{"formula": "pristine (101̄0) facet of AlN", "case": "recoil ejection of N from the surface, kick along the outward normal to the N atom, which has 3 N-Al bonds to the surface and is outermost, 0.93 nm² cell at 0 K, one trajectory after a recoil of 11.28 eV", "xc": "r²SCAN molecular dynamics", "magnetic moment within the N's atomic spheres (at 4.4 fs) [μB]": 0.00, "magnetic moment within the N's atomic spheres (at 9.35 fs) [μB]": 0.00, "magnetic moment within the N's atomic spheres (at 14.42 fs) [μB]": 0.00, "magnetic moment within the N's atomic spheres (at 21.83 fs) [μB]": 1.37, "magnetic moment within the N's atomic spheres (at 30.13 fs) [μB]": 1.54, "magnetic moment within the N's atomic spheres (at 39.3 fs) [μB]": 1.67}
{"formula": "bare β-Si3N4(10-10)", "case": "recoil ejection of N from the surface, kick along the outward normal to the N atom, which has 2 N-Si bonds to the surface and is outermost, 1.32 nm² cell at 0 K, one trajectory after a recoil of 10.2 eV", "xc": "r²SCAN molecular dynamics", "magnetic moment within the N's atomic spheres (at 60.62 fs) [μB]": 1.87}
{"formula": "bare TiN(100)", "case": "recoil ejection of N from the surface, kick 25° from the outward normal at a random open azimuth to the N atom, which has 5 N-Ti bonds to the surface and is outermost, 0.71 nm² cell at 0 K, one trajectory after a recoil of 11.89 eV", "xc": "r²SCAN molecular dynamics", "magnetic moment within the N's atomic spheres (at 53.1 fs) [μB]": 1.71, "magnetic moment within the N's atomic spheres (at 69.18 fs) [μB]": 1.80}